DFT results

SnSi3O8 (Cmmm) (on the lattice of GeSi3O8) was studied in DFT-PBE, where its mean nearest-neighbor separation equals 1.784 Å and its average distance from the Sn site to its 6 nearest neighbors equals 1.975 Å.